DFT results

Formula	Symmetry	Case	Theory	Remark	Result
a free-standing (100) film of 3 cation layers cut from α-PbO2-type (Pbcn) SnO2	-	indexed on a 4.7 × 5.7 × 5.2 Å cell, bare	PBEsol on r2SCAN+rVV10 geometries	not checked against measurements	surface energy (mean of both faces) 1.70 J/m²; energy relative to the bulk rutile (P42/mnm) phase 1100.7 meV per cation; energy of the crystal that it was cut from relative to the bulk rutile (P42/mnm) phase 42.4 meV per cation; magnitude of the difference between its faces' vacuum levels 0.00 eV
Ir	Fm-3m	(430) facet, stepped surface with (110) terraces, unreconstructed	PBEsol	not checked against measurements	surface energy 3.44 J/m²